Relaxed structures from a DFT study of a C dangling bond (backed by three Si) near the interface of SiO2 on the polar faces of 4H-SiC

They can include metastable forms and reference structures, such as a clean host or a free molecule. Learned potentials proposed many of the starting structures, and made any amorphous part.

A reaction's end (C91H9O63SSi120, net moment 1 μB), relaxed in r2SCAN:
284
Lattice="11.0972 0 0 -0.4268 11.089 0 -0.8096 0.6209 25.9901" pbc="T T T"
C 4.04 4.626 0.524
C 3.165 7.618 0.633
C 7.953 1.037 0.736
C 4.915 1.622 0.654
C 0.972 5.3 0.743
C 6.148 6.865 0.716
C 8.269 9.019 0.706
C 10.841 0.102 0.766
C 1.877 2.373 0.763
C 10.011 3.041 0.792
C 9.182 6.066 0.808
C 0.176 8.282 0.807
C 5.295 9.811 0.788
C 2.307 10.55 0.763
C 7.011 3.887 0.922
Si 3.614 2.89 1.246
Si 2.746 5.85 1.189
Si 6.58 2.153 1.346
Si 5.715 5.136 1.295
Si 4.869 8.083 1.342
Si 1.888 8.81 1.347
Si 7.026 10.313 1.27
Si 1.449 0.652 1.381
Si 0.601 3.574 1.388
Si 8.742 4.315 1.376
Si -0.231 6.581 1.443
Si 7.847 7.314 1.356
Si 9.975 9.491 1.381
Si 4.021 11.032 1.368
Si 9.625 1.356 1.497
C 2.744 5.84 3.138
C 6.584 2.14 3.243
C 3.611 2.892 3.17
C 5.717 5.109 3.207
C 7.87 7.313 3.237
C 4.869 8.069 3.224
C 1.897 8.799 3.236
C 7.027 10.306 3.192
C 4.025 11.029 3.246
C 1.46 0.662 3.262
C 9.594 1.381 3.331
C 0.614 3.604 3.266
C 8.733 4.353 3.264
C -0.227 6.568 3.295
C 9.992 9.515 3.262
Si 5.302 3.381 3.846
Si 2.334 4.121 3.828
Si 4.439 6.34 3.834
Si 6.585 8.565 3.839
Si 6.162 0.418 3.866
Si 3.176 1.172 3.861
Si 0.203 1.89 3.922
Si 8.291 2.627 3.888
Si 10.442 4.84 3.895
Si 7.431 5.589 3.856
Si 1.489 7.068 3.859
Si 9.575 7.799 3.893
Si 3.598 9.301 3.871
Si 0.611 10.021 3.883
Si 8.718 10.745 3.9
C 5.306 3.376 5.747
C 2.337 4.122 5.739
C 7.436 5.591 5.748
C 4.447 6.34 5.736
C 6.584 8.561 5.739
C 6.163 0.411 5.758
C 3.177 1.169 5.763
C 0.194 1.893 5.796
C 8.29 2.628 5.77
C 10.437 4.846 5.773
C 1.486 7.07 5.753
C 9.578 7.804 5.774
C 3.6 9.3 5.765
C 0.614 10.026 5.777
C 8.717 10.751 5.781
Si 1.474 0.665 6.407
Si 9.572 1.392 6.389
Si 6.579 2.134 6.38
Si 3.606 2.889 6.39
Si 0.633 3.625 6.385
Si 8.721 4.358 6.376
Si 5.723 5.107 6.364
Si 2.755 5.841 6.388
Si -0.223 6.576 6.377
Si 7.858 7.324 6.367
Si 4.878 8.064 6.376
Si 1.9 8.795 6.395
Si 10.004 9.528 6.403
Si 7.009 10.273 6.399
Si 4.029 11.022 6.395
C 5.721 5.111 8.247
C 7.856 7.331 8.242
C 1.473 0.669 8.296
C 9.571 1.391 8.261
C 6.576 2.126 8.262
C 3.607 2.885 8.289
C 0.638 3.627 8.263
C 8.725 4.357 8.252
C 2.752 5.841 8.285
C -0.219 6.581 8.252
C 4.881 8.064 8.27
C 1.9 8.797 8.285
C 10.005 9.535 8.287
C 7.009 10.279 8.29
C 4.028 11.02 8.29
Si 6.987 3.858 8.842
Si 9.156 6.114 8.834
Si 7.869 0.917 8.92
Si 4.877 1.652 8.943
Si 1.903 2.401 8.929
Si 10.033 3.106 8.856
Si 4.028 4.608 8.921
Si 1.046 5.346 8.916
Si 6.158 6.831 8.893
Si 3.182 7.566 8.922
Si 0.192 8.301 8.909
Si 8.291 9.045 8.909
Si 5.303 9.784 8.926
Si 2.325 10.523 8.922
Si -0.67 11.266 8.914
C 10.045 3.096 10.718
C 6.98 3.849 10.692
C 9.156 6.121 10.683
C 7.873 0.923 10.829
C 1.9 2.41 10.835
C 4.031 4.611 10.827
C 1.044 5.344 10.825
C 6.16 6.832 10.79
C 3.187 7.57 10.827
C 0.188 8.297 10.8
C 8.291 9.046 10.804
C 5.304 9.786 10.829
C 2.321 10.526 10.81
C -0.674 11.275 10.806
C 4.874 1.652 10.87
Si 8.726 4.356 11.112
Si 1.466 0.677 11.419
Si 5.766 5.094 11.393
Si -0.264 6.563 11.408
Si 7.876 7.301 11.399
Si 1.891 8.801 11.43
Si 10.008 9.544 11.407
Si 7.015 10.28 11.447
Si 9.581 1.428 11.461
Si 6.601 2.164 11.454
Si 3.593 2.903 11.502
Si 0.597 3.623 11.466
Si 2.756 5.845 11.459
Si 4.896 8.063 11.469
Si 4.016 11 11.485
C 8.733 4.341 12.836
C 1.471 0.679 13.276
C 5.808 5.082 13.272
C -0.291 6.536 13.311
C 7.894 7.273 13.296
C 1.873 8.799 13.305
C 10.012 9.561 13.277
C 7.016 10.281 13.335
C 9.579 1.456 13.439
C 6.615 2.178 13.384
C 0.558 3.628 13.422
C 2.773 5.861 13.361
C 4.915 8.059 13.409
C 4.015 10.983 13.406
C 3.574 2.922 13.462
Si 7.629 5.44 13.809
Si 8.348 2.882 13.892
Si 10.188 4.795 13.866
Si 4.542 6.303 13.914
Si 1.415 7.075 13.908
Si 9.59 7.818 13.861
Si 0.613 10.048 13.9
Si 8.724 10.782 13.938
Si 6.165 0.431 13.968
Si 3.159 1.15 13.968
Si 0.22 1.876 14.006
Si 5.338 3.41 13.954
Si 6.658 8.53 13.976
Si 3.554 9.22 14.04
Si 2.241 4.199 14.051
C 8.708 4.409 15.16
H 1.261 7.147 15.356
O 4.765 6.168 15.543
O 9.534 7.955 15.492
O 0.673 10.218 15.547
O 6.061 0.441 15.584
O 2.959 1.037 15.601
O 5.491 3.613 15.586
O 6.988 8.573 15.61
O 8.73 10.533 15.571
O 0.426 1.663 15.669
O 1.994 4.489 15.671
O 3.337 8.951 15.66
Si 8.487 9.023 16.142
Si 1.535 0.553 16.233
H 8.686 4.448 16.245
Si 5.174 4.914 16.491
Si 6.237 0.746 17.145
H 10.402 1.708 17.127
Si 2.405 5.144 17.106
O 2.454 6.76 17.106
Si 3.095 8.255 17.122
O 7.453 1.792 17.318
O 3.888 4.576 17.409
O 6.294 5.3 17.578
O 8.775 8.986 17.706
O 1.662 0.429 17.833
O 4.893 1.434 17.755
O 4.558 8.188 17.795
O 6.118 10.403 17.852
O 10.008 1.483 17.982
O 2.107 9.118 18.07
O 1.514 4.597 18.341
Si 8.612 2.155 18.389
O 8.772 3.778 18.464
Si 5.611 9.07 18.633
O 9.029 6.499 18.652
Si 8.427 7.987 18.925
Si 1.498 10.339 18.943
O 6.811 8.06 19.029
Si 4.583 2.229 19.137
Si 5.903 5.068 19.169
O 3.024 2.625 19.281
O 5.527 3.504 19.353
Si 8.753 5.088 19.42
Si 1.906 3.718 19.661
H 4.848 5.947 19.659
O 0.088 10.025 19.655
O 8.141 1.506 19.798
O 7.262 5.295 20.005
O 4.897 9.585 19.975
O 0.556 3.003 20.196
O 2.537 10.689 20.158
O 4.992 1.198 20.308
O 9.081 8.57 20.269
O 9.8 4.849 20.622
Si 4.087 10.787 20.666
Si -0.995 9.697 20.809
O 2.458 4.664 20.889
Si 8.669 1.175 21.287
Si -0.501 3.599 21.289
O 9.241 10.981 21.277
O 9.58 2.443 21.74
O 1.069 6.717 21.747
H 5.557 3.692 21.891
O -0.22 9.045 22.077
O 7.367 0.876 22.227
Si 1.663 5.265 22.177
O 4.521 10.673 22.223
S 6.7 4.145 22.428
O 0.418 4.238 22.487
Si 0.208 7.654 22.751
Si 5.624 11.514 23.081
O 9.986 6.805 23.201
O 2.534 5.53 23.518
H 6.308 3.757 23.645
O 5.197 1.545 23.856
O 1.147 7.925 24.047
O 8.902 4.468 24.133
O 4.044 3.681 24.242
O 9.756 2.017 24.328
O 3.939 8.173 24.272
O 6.673 8.227 24.294
O 2.395 10.112 24.348
O 8.698 10.362 24.337
O 6.147 10.638 24.324
O -0.013 11.21 24.34
O 2.593 1.57 24.374
O 5.064 5.966 24.392
Si 9.626 5.899 24.481
Si 3.655 5.167 24.637
Si 4.045 2.183 24.765
Si 5.315 7.501 24.841
Si 2.446 8.554 24.772
Si 7.308 9.655 24.843
Si 1.485 11.301 24.911
Si 9.622 11.61 24.892
Si 8.804 3.121 25.054
O 7.428 2.162 25.328
O -0.062 5.685 25.298
O 8.582 6.79 25.356
H 0.989 3.007 25.658
H -0.653 8.854 25.702
H 4.45 10.44 25.686

A reaction's end (C91H9O63SSi120, net moment 1 μB), relaxed in r2SCAN:
284
Lattice="11.0972 0 0 -0.4268 11.089 0 -0.8096 0.6209 25.9901" pbc="T T T"
C 4.041 4.615 0.508
C 4.921 1.621 0.634
C 3.179 7.612 0.613
C 7.08 3.839 0.715
C 6.165 6.833 0.678
C 8.275 9.003 0.69
C 10.849 0.099 0.762
C 7.972 0.94 0.759
C 1.881 2.363 0.757
C 10.01 3.035 0.778
C 1.011 5.3 0.76
C 9.213 6.033 0.802
C 0.187 8.272 0.795
C 5.309 9.792 0.794
C 2.309 10.551 0.759
Si 3.614 2.879 1.239
Si 5.742 5.103 1.242
Si 2.768 5.85 1.205
Si 6.615 2.109 1.309
Si 7.871 7.291 1.323
Si 4.884 8.061 1.327
Si 1.898 8.805 1.334
Si 7.038 10.271 1.315
Si 1.448 0.645 1.38
Si 0.607 3.565 1.375
Si 8.785 4.295 1.424
Si -0.208 6.572 1.442
Si 9.985 9.486 1.363
Si 4.031 11.019 1.353
Si 9.632 1.341 1.487
C 2.771 5.829 3.142
C 6.611 2.123 3.205
C 3.626 2.877 3.16
C 5.751 5.075 3.157
C 7.889 7.291 3.216
C 4.891 8.045 3.212
C 1.914 8.786 3.225
C 7.041 10.273 3.216
C 4.041 11.016 3.234
C 1.473 0.651 3.26
C 9.616 1.37 3.331
C 0.628 3.594 3.259
C 8.747 4.335 3.276
C -0.208 6.555 3.293
C 10.007 9.501 3.25
Si 5.323 3.358 3.822
Si 2.35 4.107 3.821
Si 7.449 5.573 3.845
Si 4.469 6.314 3.816
Si 6.604 8.539 3.839
Si 6.179 0.402 3.855
Si 3.189 1.156 3.853
Si 0.217 1.879 3.92
Si 8.312 2.604 3.886
Si 10.462 4.828 3.896
Si 1.51 7.057 3.855
Si 9.591 7.785 3.883
Si 3.617 9.284 3.858
Si 0.625 10.008 3.874
Si 8.738 10.732 3.898
C 6.178 0.4 5.748
C 5.324 3.36 5.729
C 2.352 4.107 5.732
C 7.45 5.577 5.738
C 4.47 6.32 5.721
C 1.504 7.057 5.749
C 6.6 8.541 5.737
C 3.192 1.154 5.756
C 0.21 1.881 5.795
C 8.304 2.612 5.767
C 10.453 4.832 5.772
C 9.592 7.789 5.767
C 3.618 9.284 5.755
C 0.63 10.011 5.771
C 8.735 10.737 5.779
Si 1.489 0.651 6.401
Si 9.588 1.378 6.386
Si 6.594 2.119 6.374
Si 3.623 2.874 6.38
Si 0.649 3.611 6.383
Si 8.735 4.343 6.37
Si 5.741 5.09 6.357
Si 2.774 5.826 6.379
Si -0.208 6.563 6.372
Si 7.874 7.308 6.363
Si 4.895 8.046 6.368
Si 1.916 8.782 6.388
Si 10.019 9.514 6.398
Si 7.025 10.259 6.391
Si 4.045 11.008 6.386
C 8.738 4.344 8.248
C 5.735 5.096 8.241
C -0.205 6.569 8.248
C 7.87 7.317 8.239
C 1.486 0.656 8.291
C 9.584 1.378 8.258
C 6.588 2.113 8.258
C 3.622 2.872 8.281
C 0.652 3.615 8.26
C 2.768 5.828 8.278
C 4.894 8.049 8.264
C 1.914 8.784 8.279
C 10.019 9.521 8.283
C 7.021 10.265 8.284
C 4.042 11.007 8.284
Si 7 3.844 8.84
Si 9.17 6.101 8.831
Si 7.881 0.904 8.916
Si 4.89 1.639 8.938
Si 1.918 2.388 8.924
Si 10.046 3.094 8.853
Si 4.042 4.595 8.917
Si 1.06 5.335 8.912
Si 6.171 6.817 8.89
Si 3.196 7.553 8.917
Si 0.205 8.289 8.905
Si 8.303 9.032 8.905
Si 5.316 9.77 8.921
Si 2.339 10.51 8.916
Si -0.657 11.253 8.91
C 10.055 3.086 10.714
C 6.99 3.838 10.691
C 9.167 6.109 10.68
C 7.882 0.912 10.827
C 1.913 2.4 10.83
C 4.043 4.6 10.824
C 1.056 5.334 10.822
C 6.171 6.819 10.788
C 3.198 7.559 10.823
C 0.199 8.286 10.796
C 8.3 9.035 10.801
C 5.314 9.774 10.826
C 2.332 10.514 10.805
C -0.663 11.264 10.802
C 4.885 1.64 10.868
Si 8.737 4.345 11.111
Si 1.476 0.666 11.412
Si 5.776 5.083 11.395
Si -0.253 6.552 11.405
Si 7.886 7.29 11.397
Si 1.902 8.79 11.425
Si 10.018 9.533 11.404
Si 7.024 10.27 11.445
Si 9.591 1.416 11.456
Si 6.61 2.154 11.456
Si 3.606 2.892 11.501
Si 0.608 3.613 11.458
Si 2.769 5.835 11.456
Si 4.906 8.051 11.467
Si 4.026 10.988 11.481
C 8.741 4.331 12.835
C 1.478 0.671 13.269
C 5.818 5.074 13.277
C -0.283 6.527 13.31
C 7.903 7.264 13.295
C 1.881 8.79 13.301
C 10.019 9.551 13.275
C 7.023 10.272 13.334
C 9.586 1.445 13.435
C 6.622 2.169 13.391
C 0.567 3.619 13.411
C 2.786 5.853 13.361
C 4.92 8.049 13.411
C 4.022 10.973 13.402
C 3.586 2.915 13.463
Si 7.639 5.431 13.81
Si 8.358 2.871 13.892
Si 10.198 4.785 13.862
Si 4.554 6.293 13.927
Si 1.424 7.066 13.904
Si 9.598 7.809 13.864
Si 0.62 10.04 13.894
Si 8.731 10.772 13.938
Si 6.17 0.419 13.97
Si 3.166 1.142 13.963
Si 0.226 1.869 13.995
Si 5.349 3.406 13.969
Si 2.249 4.19 14.041
Si 6.662 8.52 13.973
Si 3.559 9.211 14.04
C 8.722 4.399 15.16
H 1.266 7.142 15.35
O 9.535 7.947 15.496
O 0.673 10.214 15.541
O 6.049 0.418 15.586
O 2.959 1.029 15.595
O 5.505 3.622 15.602
O 4.784 6.163 15.558
O 6.983 8.563 15.607
O 8.733 10.52 15.572
O 0.426 1.663 15.657
O 1.991 4.485 15.655
O 3.333 8.945 15.661
Si 8.48 9.01 16.143
Si 1.531 0.552 16.221
H 8.703 4.439 16.246
Si 5.174 4.913 16.524
Si 6.2 0.754 17.145
H 10.381 1.749 17.119
Si 2.388 5.14 17.092
O 2.44 6.756 17.101
Si 3.07 8.255 17.123
O 7.429 1.789 17.302
O 3.866 4.57 17.412
O 4.864 1.48 17.724
O 6.26 5.291 17.655
O 8.735 8.972 17.713
O 1.649 0.437 17.82
O 4.523 8.194 17.819
O 6.047 10.423 17.89
O 9.985 1.525 17.973
O 2.068 9.117 18.061
O 1.47 4.585 18.3
Si 8.572 2.155 18.387
O 8.687 3.777 18.515
O 8.913 6.489 18.684
Si 5.556 9.086 18.669
Si 8.374 7.999 18.949
Si 1.455 10.343 18.929
Si 4.526 2.232 19.124
O 6.764 8.092 19.077
Si 5.852 5.057 19.248
O 2.96 2.602 19.252
O 5.452 3.503 19.414
Si 8.67 5.086 19.472
Si 1.851 3.706 19.624
O 0.024 10.057 19.608
H 4.806 5.96 19.716
O 8.099 1.455 19.772
O 4.835 9.573 20.02
O 7.197 5.245 20.133
O 0.491 3.009 20.16
O 2.473 10.681 20.164
O 4.944 1.179 20.266
O 9.058 8.58 20.28
O 9.768 4.885 20.629
Si 4.021 10.794 20.674
O 2.427 4.667 20.828
Si 10.078 9.72 20.796
Si 8.626 1.175 21.271
Si -0.547 3.613 21.268
O 9.204 10.99 21.292
O 9.489 2.484 21.692
O 1.062 6.742 21.669
O -0.184 9.095 22.034
Si 1.622 5.278 22.104
O 7.312 0.954 22.223
O 4.444 10.748 22.237
H 6.99 3.91 22.333
O 0.41 4.236 22.429
Si 0.261 7.705 22.701
Si 5.589 11.536 23.084
O 10.056 6.887 23.216
O 2.429 5.525 23.482
O 5.231 1.614 23.89
O 9.278 4.437 24
O 1.24 7.961 23.964
O 3.967 3.7 24.206
O 9.754 2.05 24.276
O 4.867 6.07 24.251
O 6.711 8.191 24.293
O 4.001 8.352 24.275
O 2.376 10.166 24.345
O 8.677 10.372 24.314
O 6.101 10.578 24.263
O -0.055 11.227 24.349
O 2.558 1.587 24.353
H 5.978 3.57 24.364
Si 9.78 5.899 24.457
Si 3.538 5.187 24.599
Si 3.998 2.198 24.752
Si 5.301 7.536 24.803
Si 2.479 8.612 24.755
Si 7.3 9.658 24.821
S 6.804 4.451 24.947
Si 1.439 11.325 24.909
Si 9.565 11.654 24.879
Si 8.761 3.17 24.998
O 0.081 5.766 25.304
O 7.667 1.768 25.383
O 8.657 6.686 25.354
H 0.983 2.995 25.652
H -0.644 8.843 25.689
H 4.494 10.431 25.692

A reaction's end (C91H9O63SSi120, net moment 1 μB), relaxed in HSE06:
284
Lattice="11.0972 0 0 -0.4268 11.089 0 -0.8096 0.6209 25.9901" pbc="T T T"
C 4.037 4.633 0.538
C 7.955 1.048 0.748
C 4.919 1.621 0.672
C 6.143 6.869 0.736
C 3.159 7.621 0.653
C 8.263 9.028 0.723
C 10.84 0.109 0.788
C 1.878 2.377 0.782
C 10.01 3.046 0.813
C 0.969 5.303 0.757
C 9.181 6.071 0.817
C 0.174 8.287 0.828
C 5.295 9.815 0.804
C 2.305 10.554 0.784
C 7.009 3.892 0.947
Si 2.742 5.853 1.209
Si 3.617 2.893 1.258
Si 5.709 5.141 1.312
Si 7.025 10.324 1.288
Si 1.448 0.657 1.402
Si 6.58 2.155 1.37
Si 0.602 3.577 1.408
Si 8.742 4.322 1.398
Si 7.846 7.319 1.369
Si 4.864 8.088 1.359
Si 1.885 8.815 1.367
Si 9.972 9.496 1.398
Si 4.021 11.035 1.387
Si 9.624 1.362 1.517
Si -0.233 6.585 1.462
C 3.612 2.895 3.181
C 5.715 5.113 3.22
C 2.743 5.843 3.151
C 7.869 7.316 3.248
C 4.867 8.073 3.238
C 7.026 10.311 3.205
C 1.46 0.666 3.278
C 9.593 1.385 3.349
C 6.583 2.143 3.261
C 0.613 3.607 3.282
C 8.732 4.358 3.279
C -0.228 6.571 3.311
C 1.896 8.803 3.252
C 9.991 9.519 3.276
C 4.024 11.032 3.261
Si 2.335 4.124 3.839
Si 4.438 6.343 3.845
Si 6.584 8.57 3.848
Si 6.161 0.421 3.879
Si 3.176 1.176 3.873
Si 0.202 1.893 3.935
Si 8.29 2.631 3.901
Si 5.301 3.385 3.858
Si 10.441 4.843 3.909
Si 7.43 5.593 3.866
Si 1.489 7.071 3.871
Si 9.573 7.802 3.904
Si 3.597 9.305 3.884
Si 0.61 10.024 3.895
Si 8.717 10.748 3.913
C 2.338 4.124 5.746
C 4.446 6.343 5.743
C 6.583 8.564 5.744
C 6.162 0.413 5.766
C 3.177 1.171 5.771
C 0.194 1.895 5.806
C 8.29 2.631 5.779
C 5.305 3.379 5.755
C 10.437 4.848 5.783
C 7.435 5.594 5.755
C 1.487 7.072 5.761
C 9.578 7.806 5.782
C 3.599 9.303 5.773
C 0.614 10.028 5.786
C 8.716 10.753 5.79
Si 1.475 0.667 6.413
Si 9.572 1.394 6.393
Si 6.578 2.135 6.385
Si 3.606 2.891 6.396
Si 0.635 3.627 6.39
Si 8.721 4.36 6.38
Si 5.723 5.11 6.368
Si 2.756 5.843 6.394
Si -0.222 6.578 6.381
Si 7.857 7.326 6.37
Si 4.878 8.067 6.381
Si 1.9 8.797 6.4
Si 10.004 9.53 6.408
Si 7.008 10.275 6.405
Si 4.029 11.025 6.401
C 5.721 5.112 8.248
C 7.856 7.333 8.242
C 1.474 0.671 8.299
C 9.571 1.391 8.262
C 6.575 2.126 8.264
C 3.608 2.886 8.291
C 0.64 3.628 8.264
C 8.726 4.358 8.255
C 2.753 5.842 8.287
C -0.217 6.583 8.253
C 4.881 8.065 8.271
C 1.901 8.798 8.287
C 10.006 9.536 8.289
C 7.009 10.28 8.292
C 4.029 11.022 8.293
Si 6.986 3.858 8.838
Si 9.157 6.116 8.829
Si 7.869 0.919 8.92
Si 4.877 1.652 8.944
Si 1.904 2.402 8.93
Si 10.035 3.106 8.853
Si 4.028 4.609 8.921
Si 1.047 5.346 8.916
Si 6.159 6.832 8.892
Si 3.183 7.567 8.921
Si 0.193 8.301 8.907
Si 8.291 9.046 8.908
Si 5.303 9.786 8.926
Si 2.326 10.524 8.922
Si -0.67 11.267 8.913
C 10.049 3.094 10.71
C 6.979 3.848 10.684
C 9.158 6.122 10.673
C 7.874 0.924 10.825
C 1.902 2.411 10.831
C 4.033 4.61 10.822
C 1.046 5.342 10.82
C 6.161 6.832 10.784
C 3.188 7.569 10.822
C 0.19 8.296 10.794
C 8.291 9.046 10.798
C 5.305 9.787 10.825
C 2.323 10.525 10.807
C -0.673 11.275 10.801
C 4.875 1.652 10.868
Si 8.728 4.355 11.09
Si 1.467 0.676 11.41
Si 6.602 2.165 11.449
Si 5.767 5.094 11.384
Si -0.263 6.561 11.399
Si 7.878 7.3 11.387
Si 1.893 8.8 11.422
Si 10.01 9.543 11.396
Si 7.016 10.28 11.438
Si 9.583 1.427 11.455
Si 3.595 2.903 11.499
Si 0.598 3.622 11.46
Si 2.758 5.844 11.45
Si 4.897 8.063 11.461
Si 4.018 11 11.481
C 8.735 4.338 12.812
C 1.471 0.679 13.265
C 5.813 5.082 13.259
C 2.777 5.859 13.349
C -0.289 6.531 13.297
C 7.897 7.268 13.28
C 1.875 8.797 13.295
C 10.014 9.559 13.262
C 7.018 10.28 13.322
C 9.579 1.454 13.427
C 6.617 2.178 13.375
C 0.559 3.627 13.411
C 4.917 8.059 13.397
C 4.016 10.981 13.4
C 3.576 2.923 13.454
Si 10.188 4.792 13.843
Si 7.633 5.436 13.786
Si 9.592 7.814 13.842
Si 8.351 2.882 13.87
Si 5.342 3.414 13.945
Si 4.547 6.301 13.9
Si 1.417 7.071 13.893
Si 0.615 10.047 13.884
Si 8.726 10.777 13.922
Si 6.168 0.429 13.958
Si 3.158 1.149 13.957
Si 0.22 1.873 13.994
Si 2.243 4.199 14.039
Si 6.662 8.527 13.956
Si 3.555 9.216 14.032
C 8.712 4.407 15.127
H 1.263 7.138 15.341
O 4.773 6.17 15.525
O 9.538 7.946 15.47
O 0.672 10.216 15.528
O 6.073 0.436 15.572
O 2.951 1.034 15.586
O 5.499 3.626 15.572
O 6.994 8.564 15.584
O 8.733 10.518 15.551
O 0.424 1.656 15.653
O 1.995 4.491 15.655
O 3.338 8.942 15.65
Si 8.489 9.01 16.117
Si 1.53 0.546 16.215
H 8.693 4.444 16.211
Si 5.18 4.924 16.481
Si 6.23 0.729 17.137
H 10.396 1.718 17.105
Si 2.407 5.145 17.088
O 2.446 6.76 17.084
Si 3.088 8.251 17.111
O 7.447 1.767 17.326
O 3.89 4.587 17.389
O 6.289 5.314 17.574
O 4.881 1.407 17.737
O 8.767 8.964 17.681
O 4.542 8.189 17.802
O 6.101 10.387 17.843
O 1.23 11.501 17.815
O 10.007 1.494 17.959
O 2.092 9.106 18.056
O 1.525 4.596 18.326
Si 8.611 2.148 18.38
O 8.764 3.773 18.441
Si 5.604 9.062 18.634
O 9.025 6.491 18.652
Si 8.423 7.981 18.91
Si 1.498 10.33 18.931
O 6.809 8.058 19.025
Si 4.589 2.217 19.115
Si 5.905 5.04 19.162
O 3.039 2.637 19.275
O 5.559 3.471 19.277
Si 8.754 5.074 19.404
Si 1.919 3.725 19.65
H 4.845 5.903 19.669
O 0.098 10.024 19.664
O 8.167 1.505 19.796
O 7.267 5.275 20
O 4.907 9.576 19.984
O 2.547 10.677 20.136
O 0.572 3.004 20.184
O 9.082 8.574 20.245
O 4.995 1.187 20.284
O 9.799 4.824 20.603
Si 4.091 10.784 20.656
Si -0.994 9.688 20.805
O 2.454 4.68 20.873
Si 8.682 1.169 21.285
Si -0.487 3.588 21.275
O 9.239 10.966 21.279
O 9.6 2.431 21.738
O 1.07 6.713 21.763
O -0.237 9.022 22.074
O 7.372 0.89 22.222
Si 1.671 5.261 22.172
O 4.525 10.691 22.215
S 6.442 4.034 22.293
H 7.064 5.206 22.42
O 0.427 4.232 22.47
Si 0.206 7.645 22.763
Si 5.628 11.525 23.074
O 9.991 6.794 23.227
O 2.538 5.515 23.518
H 6.189 3.954 23.597
O 5.21 1.563 23.852
O 1.145 7.926 24.056
O 8.896 4.476 24.162
O 4.042 3.683 24.288
O 3.928 8.173 24.298
O 6.664 8.235 24.322
O 6.15 10.645 24.315
O 2.609 1.562 24.393
O 9.736 2.02 24.35
O 5.063 5.975 24.402
O 2.38 10.11 24.37
O 8.697 10.369 24.368
O -0.016 11.233 24.366
Si 9.631 5.895 24.512
Si 3.651 5.172 24.648
Si 4.057 2.18 24.78
Si 2.435 8.556 24.793
Si 5.305 7.509 24.866
Si 7.301 9.668 24.86
Si 1.484 11.306 24.934
Si 9.618 11.62 24.917
Si 8.792 3.127 25.076
O -0.063 5.691 25.331
O 7.421 2.172 25.365
O 8.587 6.788 25.381
H 0.989 3.007 25.678
H -0.654 8.861 25.724
H 4.451 10.444 25.702
